First-principles data

Crystal	System	Method	Remark	Result
a-InGaO (In:Ga = 3:1)	O atom (bonded to 2 In and 1 Ga; 2.99 Å from the defect) at interstitial H (charge -1; as H on metal; nearest metals In at 1.9 Å, In at 2.0 Å, Ga at 2.8 Å, Ga at 3.2 Å and In at 3.4 Å)	LAK on r2SCAN geometries	such values missed their lab check; a learned potential made the glass; usually not the lowest form at this charge	¹⁷O C_Q 5.16 MHz
InGaZnO4 in the amorphous state	O atom (bonded to 2 In and 1 Ga; 3.59 Å from the defect) at an O vacancy holding two H (charge 0; as two H on metals; the missing O was bonded to 2 In and 1 Zn; nearest metals In at 2.0 Å, In at 2.4 Å, Zn at 3.2 Å, Ga at 3.3 Å and Ga at 3.6 Å)	r2SCAN	such values missed their lab check; a learned potential made the glass	¹⁷O C_Q 5.61 MHz; electric field gradient asymmetry parameter 0.83
amorphous In-Ga-Zn-O (In:Ga:Zn = 3:2:1)	O atom (bonded to 2 In and 1 Ga; 2.89 Å from the defect) at an O vacancy holding one H (charge +1; as H on metal; the missing O was bonded to 2 In, 1 Ga and 1 Zn; nearest metals Ga at 1.9 Å, Zn at 2.5 Å, In at 2.7 Å, In at 3.1 Å and In at 3.6 Å)	LAK on r2SCAN geometries	such values missed their lab check; a learned potential made the glass	¹⁷O C_Q 4.77 MHz
amorphous In-Ga-Zn-O (In:Ga:Zn = 5:1:6)	O atom (bonded to 2 In, 1 Ga and 1 Zn; 2.82 Å from the defect) at an O vacancy holding two H (charge 0; as two H on metals; the missing O was bonded to 1 In and 3 Zn; nearest metals Zn at 1.9 Å, Zn at 1.9 Å, In at 2.1 Å, Zn at 2.2 Å and In at 3.6 Å)	HSE06 on r2SCAN geometries	such values missed their lab check; a learned potential made the glass; the sign means little, as η is near 1	¹⁷O C_Q 2.01 MHz
a-InGaO (In:Ga = 2:1)	O atom (bonded to 3 In and 1 Ga; 3.42 Å from the defect) at an O vacancy (charge 0; the missing O was bonded to 1 In and 2 Ga; nearest metals Ga at 2.0 Å, In at 2.1 Å, Ga at 2.3 Å, In at 2.4 Å and In at 3.2 Å)	LAK on r2SCAN geometries	such values missed their lab check; a learned potential made the glass	¹⁷O C_Q 1.44 MHz
a-InZnO (In:Zn = 1:5)	O atom (bonded to 1 In and 3 Zn at 1.96 to 2.24 Å), pristine, quenched model 1	r2SCAN	such values missed their lab check; a learned potential made the glass	¹⁷O C_Q -1.73 MHz; electric field gradient asymmetry parameter 0.67
amorphous In-Ga-Zn oxide (In:Ga:Zn = 1:1:2)	O atom (bonded to 2 In and 2 Zn; 2.62 Å from the defect) at an O vacancy holding two H (charge +2; as one H on metal and a hydroxyl; the missing O was bonded to 3 In and 1 Zn; nearest metals Zn at 1.9 Å, In at 2.0 Å, In at 2.3 Å, In at 2.9 Å and Zn at 3.7 Å)	LAK on r2SCAN geometries	such values missed their lab check; a learned potential made the glass	¹⁷O C_Q 2.60 MHz
amorphous In-Ga-Zn oxide (In:Ga:Zn = 2:2:1)	O atom (of a hydroxyl; neighbours In at 2.24 Å (which has 5 O), In at 2.25 Å (6 O), In at 2.37 Å (6 O); H at 0.993 Å; 0.99 Å from the defect) at interstitial H (charge -1; as a hydroxyl; nearest metals In at 2.6 Å, In at 2.8 Å, In at 2.9 Å, Ga at 3.0 Å and In at 3.1 Å)	LAK on r2SCAN geometries	such values missed their lab check; a learned potential made the glass; the structure isn't a minimum in HSE06; metals trap two of the electrons, and in HSE06 such forms are almost never as stable as charge +1; includes a lasting rearrangement of the glass; the sign means little, as η is near 1	¹⁷O C_Q 5.26 MHz; electric field gradient asymmetry parameter 0.98
Ga2O3 in the amorphous state	O atom (bonded to 3 Ga; 2.40 Å from the defect) at interstitial H (charge -1; as H on metal; nearest metals Ga at 1.5 Å, Ga at 2.9 Å, Ga at 2.9 Å, Ga at 3.0 Å and Ga at 3.3 Å)	LAK on r2SCAN geometries	such values missed their lab check; a learned potential made the glass; usually not the lowest form at this charge	¹⁷O C_Q 5.52 MHz
a-InGaO (In:Ga = 1:2)	O atom (neighbours Ga at 1.91 Å (which has 5 O), Ga at 1.93 Å (4 O), In at 2.21 Å (6 O), In at 2.35 Å (5 O); 2.06 Å from the defect) at an O vacancy (charge +2; the missing O was bonded to 1 In and 2 Ga; nearest metals In at 1.9 Å, Ga at 2.0 Å, Ga at 2.1 Å, In at 3.3 Å and In at 3.4 Å)	LAK on r2SCAN geometries	such values missed their lab check; a learned potential made the glass; includes a lasting rearrangement of the glass	¹⁷O C_Q -2.98 MHz; electric field gradient asymmetry parameter 0.73
amorphous In-Ga-Zn oxide (In:Ga:Zn = 1:3:6)	O atom (bonded to 1 In, 1 Ga and 2 Zn; 3.15 Å from the defect) at interstitial H (charge +1; as a hydroxyl; nearest metals Zn at 2.4 Å, Zn at 2.5 Å, Zn at 2.6 Å, Zn at 2.8 Å and Zn at 2.9 Å)	HSE06 on r2SCAN geometries	such values missed their lab check; a learned potential made the glass; includes a lasting rearrangement of the glass	¹⁷O C_Q 4.95 MHz
amorphous In-Ga-Zn-O (In:Ga:Zn = 10:1:1)	O atom (bonded to 3 In at 2.08 to 2.12 Å), pristine, quenched model 2	r2SCAN	such values missed their lab check; a learned potential made the glass	¹⁷O C_Q 5.00 MHz; electric field gradient asymmetry parameter 0.59
amorphous In-Ga-Zn-O (In:Ga:Zn = 4:1:1)	O atom (bonded to 2 In and 2 Ga; 2.94 Å from the defect) at an O vacancy holding one H (charge +1; as H on metal; the missing O was bonded to 3 In and 1 Ga; nearest metals In at 2.2 Å, In at 2.3 Å, Zn at 2.8 Å, In at 2.8 Å and Ga at 3.3 Å)	HSE06 on r2SCAN geometries	such values missed their lab check; a learned potential made the glass	¹⁷O C_Q 4.04 MHz
amorphous In-Zn oxide (In:Zn = 1:2)	O atom (bonded to 3 In and 1 Zn; 3.07 Å from the defect) at interstitial H (charge -1; as H on metal; nearest metals In at 1.9 Å, In at 1.9 Å, In at 3.1 Å, Zn at 3.1 Å and Zn at 3.2 Å)	LAK on r2SCAN geometries	such values missed their lab check; a learned potential made the glass; usually not the lowest form at this charge	¹⁷O C_Q 1.63 MHz